crystal & symmetry & system & theory & result \\
\hline
Na2Ni5O10 & C2/m & temperature: 300 & Boltzmann equation in PET-OMat, on a structure that the potential relaxed and DFT didn't & mean phonon thermal conductivity κ_ph at 300 K from the Peierls-Boltzmann equation with a learned interatomic potential 8.29 W/mK; isotopically pure mean κ_L at 300 K (MLIP, BTE) 8.39 W/mK; average phonon linewidth as a percentage of frequency at 300 K from a BTE calculation with a machine learning potential (MLP) 1.87 %; ratio of coherences' conductivity κ_C to total lattice thermal conductivity at 300 K (Boltzmann equation, machine-learned force field) 8.80 %; relative weight of the four-phonon channel in the scattering of phonons that carry heat, from MLIP-based Boltzmann transport at 300 K 6.0 %; mean free path above which phonons carry half of the heat at 300 K (Boltzmann transport, machine-learned potential) 16.9 nm \\
MgZn2O3 & P3m1 & temperature: 300 & Boltzmann equation in PET-MAD, on a structure that the potential relaxed and DFT didn't & mean phonon thermal conductivity κ_ph at 300 K from the Peierls-Boltzmann equation with a learned interatomic potential 37.06 W/mK; largest eigenvalue of the κ_l tensor at 300 K (MLIP + BTE) 41.06 W/mK; LTC in the most thermally resistive direction at 300 K from the phonon Boltzmann equation with MLIP force constants 29.07 W/mK; lattice thermal conductivity anisotropy ratio κ_max/κ_min at 300 K (BTE, machine-learned potential) 1.41; isotopically pure mean κ_L at 300 K (MLIP, BTE) 40.32 W/mK; average phonon linewidth as a percentage of frequency at 300 K from a BTE calculation with a machine learning potential (MLP) 0.80 % \\
In3AsP2 & Imm2 & temperature: 300 & Boltzmann equation in PET-MAD, on a structure that the potential relaxed and DFT didn't & mean phonon thermal conductivity κ_ph at 300 K from the Peierls-Boltzmann equation with a learned interatomic potential 36.20 W/mK; largest eigenvalue of the κ_l tensor at 300 K (MLIP + BTE) 38.18 W/mK; LTC in the most thermally resistive direction at 300 K from the phonon Boltzmann equation with MLIP force constants 35.00 W/mK; lattice thermal conductivity anisotropy ratio κ_max/κ_min at 300 K (BTE, machine-learned potential) 1.09; isotopically pure mean κ_L at 300 K (MLIP, BTE) 36.29 W/mK; average phonon linewidth as a percentage of frequency at 300 K from a BTE calculation with a machine learning potential (MLP) 0.77 % \\
GeOsS & P21/c & temperature: 300, grain: 20 & Boltzmann equation in PET-MAD, on a structure that the potential relaxed and DFT didn't & mean phonon thermal conductivity κ_ph at 300 K from the Peierls-Boltzmann equation with a learned interatomic potential 18.21 W/mK; largest eigenvalue of the κ_l tensor at 300 K (MLIP + BTE) 23.98 W/mK; LTC in the most thermally resistive direction at 300 K from the phonon Boltzmann equation with MLIP force constants 10.59 W/mK; lattice thermal conductivity anisotropy ratio κ_max/κ_min at 300 K (BTE, machine-learned potential) 2.26; isotopically pure mean κ_L at 300 K (MLIP, BTE) 18.80 W/mK; average phonon linewidth as a percentage of frequency at 300 K from a BTE calculation with a machine learning potential (MLP) 0.54 % \\
FeNiGe2P6 & C2 & temperature: 300 & Boltzmann equation in PET-MAD, on a structure that the potential relaxed and DFT didn't & mean phonon thermal conductivity κ_ph at 300 K from the Peierls-Boltzmann equation with a learned interatomic potential 13.77 W/mK; largest eigenvalue of the κ_l tensor at 300 K (MLIP + BTE) 17.24 W/mK; LTC in the most thermally resistive direction at 300 K from the phonon Boltzmann equation with MLIP force constants 9.39 W/mK; lattice thermal conductivity anisotropy ratio κ_max/κ_min at 300 K (BTE, machine-learned potential) 1.84; isotopically pure mean κ_L at 300 K (MLIP, BTE) 14.28 W/mK; average phonon linewidth as a percentage of frequency at 300 K from a BTE calculation with a machine learning potential (MLP) 0.52 % \\
PbPt2O6 & P-31m & temperature: 300, grain: 50 & Boltzmann equation in PET-MAD, on a structure that the potential relaxed and DFT didn't & mean phonon thermal conductivity κ_ph at 300 K from the Peierls-Boltzmann equation with a learned interatomic potential 9.57 W/mK; largest eigenvalue of the κ_l tensor at 300 K (MLIP + BTE) 10.95 W/mK; LTC in the most thermally resistive direction at 300 K from the phonon Boltzmann equation with MLIP force constants 6.80 W/mK; lattice thermal conductivity anisotropy ratio κ_max/κ_min at 300 K (BTE, machine-learned potential) 1.61; isotopically pure mean κ_L at 300 K (MLIP, BTE) 9.59 W/mK; average phonon linewidth as a percentage of frequency at 300 K from a BTE calculation with a machine learning potential (MLP) 1.58 % \\
SrPd3O6 & Cmmm & temperature: 300 & Boltzmann equation in PET-MAD, on a structure that the potential relaxed and DFT didn't & mean phonon thermal conductivity κ_ph at 300 K from the Peierls-Boltzmann equation with a learned interatomic potential 27.82 W/mK; largest eigenvalue of the κ_l tensor at 300 K (MLIP + BTE) 30.67 W/mK; LTC in the most thermally resistive direction at 300 K from the phonon Boltzmann equation with MLIP force constants 24.93 W/mK; lattice thermal conductivity anisotropy ratio κ_max/κ_min at 300 K (BTE, machine-learned potential) 1.23; isotopically pure mean κ_L at 300 K (MLIP, BTE) 28.63 W/mK; average phonon linewidth as a percentage of frequency at 300 K from a BTE calculation with a machine learning potential (MLP) 0.76 % \\
BaNiO3 & P63/mmc & temperature: 300, grain: 50 & Boltzmann equation in PET-MAD, on a structure that the potential relaxed and DFT didn't & mean phonon thermal conductivity κ_ph at 300 K from the Peierls-Boltzmann equation with a learned interatomic potential 16.72 W/mK; largest eigenvalue of the κ_l tensor at 300 K (MLIP + BTE) 43.89 W/mK; LTC in the most thermally resistive direction at 300 K from the phonon Boltzmann equation with MLIP force constants 3.13 W/mK; lattice thermal conductivity anisotropy ratio κ_max/κ_min at 300 K (BTE, machine-learned potential) 14.00; isotopically pure mean κ_L at 300 K (MLIP, BTE) 17.79 W/mK; average phonon linewidth as a percentage of frequency at 300 K from a BTE calculation with a machine learning potential (MLP) 1.41 % \\
Cs2RbTlCu4Ge4Se12 & P4cc & temperature: 300 & Boltzmann equation in PET-MAD, on a structure that the potential relaxed and DFT didn't & mean phonon thermal conductivity κ_ph at 300 K from the Peierls-Boltzmann equation with a learned interatomic potential 0.37 W/mK; largest eigenvalue of the κ_l tensor at 300 K (MLIP + BTE) 0.64 W/mK; LTC in the most thermally resistive direction at 300 K from the phonon Boltzmann equation with MLIP force constants 0.23 W/mK; lattice thermal conductivity anisotropy ratio κ_max/κ_min at 300 K (BTE, machine-learned potential) 2.76; isotopically pure mean κ_L at 300 K (MLIP, BTE) 0.37 W/mK; average phonon linewidth as a percentage of frequency at 300 K from a BTE calculation with a machine learning potential (MLP) 5.81 % \\
Au3Ge2Si3P6 & I-43m & temperature: 300 & Boltzmann equation in PET-MAD, on a structure that the potential relaxed and DFT didn't & mean phonon thermal conductivity κ_ph at 300 K from the Peierls-Boltzmann equation with a learned interatomic potential 0.49 W/mK; largest eigenvalue of the κ_l tensor at 300 K (MLIP + BTE) 0.49 W/mK; LTC in the most thermally resistive direction at 300 K from the phonon Boltzmann equation with MLIP force constants 0.49 W/mK; lattice thermal conductivity anisotropy ratio κ_max/κ_min at 300 K (BTE, machine-learned potential) 1.00; isotopically pure mean κ_L at 300 K (MLIP, BTE) 0.50 W/mK; average phonon linewidth as a percentage of frequency at 300 K from a BTE calculation with a machine learning potential (MLP) 5.90 % \\
AlCrO3 & R-3 & temperature: 300 & Boltzmann equation in PET-OMat, on a structure that the potential relaxed and DFT didn't & mean phonon thermal conductivity κ_ph at 300 K from the Peierls-Boltzmann equation with a learned interatomic potential 27.13 W/mK; largest eigenvalue of the κ_l tensor at 300 K (MLIP + BTE) 28.41 W/mK; LTC in the most thermally resistive direction at 300 K from the phonon Boltzmann equation with MLIP force constants 26.49 W/mK; lattice thermal conductivity anisotropy ratio κ_max/κ_min at 300 K (BTE, machine-learned potential) 1.07; isotopically pure mean κ_L at 300 K (MLIP, BTE) 27.30 W/mK; average phonon linewidth as a percentage of frequency at 300 K from a BTE calculation with a machine learning potential (MLP) 0.71 % \\
MgSi10C10 & P3m1 & temperature: 300 & Boltzmann equation in PET-MAD, on a structure that the potential relaxed and DFT didn't & mean phonon thermal conductivity κ_ph at 300 K from the Peierls-Boltzmann equation with a learned interatomic potential 108.64 W/mK; isotopically pure mean κ_L at 300 K (MLIP, BTE) 124.54 W/mK; average phonon linewidth as a percentage of frequency at 300 K from a BTE calculation with a machine learning potential (MLP) 0.24 %; ratio of coherences' conductivity κ_C to total lattice thermal conductivity at 300 K (Boltzmann equation, machine-learned force field) 0.42 %; relative weight of the four-phonon channel in the scattering of phonons that carry heat, from MLIP-based Boltzmann transport at 300 K 4.3 %; mean free path above which phonons carry half of the heat at 300 K (Boltzmann transport, machine-learned potential) 104.7 nm \\
Cs2Pb2O3 & I213 & temperature: 300 & Boltzmann equation in PET-MAD, on a structure that the potential relaxed and DFT didn't & mean phonon thermal conductivity κ_ph at 300 K from the Peierls-Boltzmann equation with a learned interatomic potential 0.94 W/mK; largest eigenvalue of the κ_l tensor at 300 K (MLIP + BTE) 0.94 W/mK; LTC in the most thermally resistive direction at 300 K from the phonon Boltzmann equation with MLIP force constants 0.94 W/mK; lattice thermal conductivity anisotropy ratio κ_max/κ_min at 300 K (BTE, machine-learned potential) 1.00; isotopically pure mean κ_L at 300 K (MLIP, BTE) 0.94 W/mK; average phonon linewidth as a percentage of frequency at 300 K from a BTE calculation with a machine learning potential (MLP) 5.88 % \\
CaPtAuRhO6 & P2/m & temperature: 300 & Boltzmann equation in PET-MAD, on a structure that the potential relaxed and DFT didn't & mean phonon thermal conductivity κ_ph at 300 K from the Peierls-Boltzmann equation with a learned interatomic potential 35.66 W/mK; largest eigenvalue of the κ_l tensor at 300 K (MLIP + BTE) 41.18 W/mK; LTC in the most thermally resistive direction at 300 K from the phonon Boltzmann equation with MLIP force constants 29.08 W/mK; lattice thermal conductivity anisotropy ratio κ_max/κ_min at 300 K (BTE, machine-learned potential) 1.42; isotopically pure mean κ_L at 300 K (MLIP, BTE) 35.88 W/mK; average phonon linewidth as a percentage of frequency at 300 K from a BTE calculation with a machine learning potential (MLP) 0.71 % \\
Mg4ZnS5 & P3m1 & temperature: 300, grain: 20 & Boltzmann equation in PET-MAD, on a structure that the potential relaxed and DFT didn't & mean phonon thermal conductivity κ_ph at 300 K from the Peierls-Boltzmann equation with a learned interatomic potential 2.49 W/mK; largest eigenvalue of the κ_l tensor at 300 K (MLIP + BTE) 2.88 W/mK; LTC in the most thermally resistive direction at 300 K from the phonon Boltzmann equation with MLIP force constants 1.71 W/mK; lattice thermal conductivity anisotropy ratio κ_max/κ_min at 300 K (BTE, machine-learned potential) 1.69; isotopically pure mean κ_L at 300 K (MLIP, BTE) 2.52 W/mK; average phonon linewidth as a percentage of frequency at 300 K from a BTE calculation with a machine learning potential (MLP) 4.09 % \\
CuNbSe3 & Pnma & temperature: 300 & Boltzmann equation in PET-MAD, on a structure that the potential relaxed and DFT didn't & mean phonon thermal conductivity κ_ph at 300 K from the Peierls-Boltzmann equation with a learned interatomic potential 2.39 W/mK; largest eigenvalue of the κ_l tensor at 300 K (MLIP + BTE) 5.29 W/mK; LTC in the most thermally resistive direction at 300 K from the phonon Boltzmann equation with MLIP force constants 0.63 W/mK; lattice thermal conductivity anisotropy ratio κ_max/κ_min at 300 K (BTE, machine-learned potential) 8.41; isotopically pure mean κ_L at 300 K (MLIP, BTE) 2.41 W/mK; average phonon linewidth as a percentage of frequency at 300 K from a BTE calculation with a machine learning potential (MLP) 2.00 % \\